When chalcopyrite zinc silicon arsenide (I-42d) is calculated with the study of doping limits (r2SCAN, against HSE06's band edges), the E_CBM − E_pin for n-type doping is 0.431 eV and the p-type Fermi level limit above Ev is -0.37 eV.

We ran the study of doping limits (r2SCAN, against HSE06's band edges) on LiMgPdSn-type AlCoFeTi and found that its E_CBM − E_pin for n-type doping is 0.82 eV and its p-type Fermi level limit above Ev is 0.38 eV.

We ran the study of doping limits (r2SCAN, against HSE06's band edges) on orthorhombic LaAsTe (Pnma) and found that its E_CBM − E_pin for n-type doping is -0.71 eV and its p-type Fermi level limit above Ev is -0.37 eV.

When tetragonal copper aluminum ditelluride (I-42d) is calculated with the study of doping limits (r2SCAN, against HSE06's band edges), the E_CBM − E_pin for n-type doping is 1.30 eV, the p-type Fermi level limit above Ev is -0.31 eV and the larger of the doping-limit offsets EC − E_lim(n) and E_lim(p) − EV is 1.30 eV.

We ran the study of doping limits (r2SCAN+rVV10, against HSE06's band edges) on wurtzite-derived Zn2PN3 and found that its E_CBM − E_pin for n-type doping is 0.73 eV and its p-type Fermi level limit above Ev is 0.49 eV.

We ran the study of doping limits (r2SCAN+rVV10, against HSE06's band edges) on orthorhombic SbAsTe3 (Pnma) and found that its E_CBM − E_pin for n-type doping is 0.358 eV and its p-type Fermi level limit above Ev is -0.14 eV.

We ran the study of doping limits (r2SCAN, against HSE06's band edges) on ZnAl2Se4 (I-4) and found that its E_CBM − E_pin for n-type doping is 0.41 eV, its p-type Fermi level limit above Ev is 0.88 eV and its larger of the doping-limit offsets EC − E_lim(n) and E_lim(p) − EV is 0.88 eV.

When monoclinic ordered CdGeAs0.5P1.5 (C2) is calculated with the study of doping limits (r2SCAN, against HSE06's band edges), the E_CBM − E_pin for n-type doping is -0.10 eV and the p-type Fermi level limit above Ev is -0.09 eV.